SevenNet-0 (machine-learned potential) run on W2Mo4AlGa (space group P1) finished: transverse elastic wave velocity in the polycrystal = 2.783 km/s, Debye temperature from elastic wave velocities = 373.4 K
DFT (LDA) run on VIn3O6 (space group R3), no spin (remark: doubtful: the average over energy may be far from the value at the Fermi level itself, and can even change the other way) finished: density of electronic states g(E) within roughly 0.4 eV on either side of the Fermi level = 0.563 states/eV per atom
DFT-r2SCAN run on Pb4SSe2Te (space group F222, no. 22), +3% equibiaxial strain in (110) finished: calculated minimum direct energy gap = 0.442 eV
DFT-HSE06 run on manganese cobalt boride (MnCoB2) (space group Pmc2_1, no. 26) (remark: doubtful: it includes the strain energy of another functional's geometry) finished: E_f = -0.04 eV atom⁻¹
DFT-r2SCAN run on HgInPSe (space group R3m, no. 160) finished: bulk modulus B = 59 GPa
DFT-r2SCAN run on intermetallic Pd2Co3In3 (space group P-62m, no. 189) finished: density of electronic states g(E) within roughly 0.2 eV on either side of the Fermi level = 0.486 states/eV per atom, electron spin polarization in an energy window around EF = -31.11 %, largest local magnetic moment (spin contribution) = 1.724 μB
DFT-HSE06 run on Pt2SiGe2 (space group R3m, no. 160) (remark: doubtful: it includes the strain energy of another functional's geometry) finished: E_f = 0.05 eV atom⁻¹
WC run on L12 PtCo3, lattice fixed to that of PtCu3 finished: net magnetic moment μ = 1.42 μ_B/atom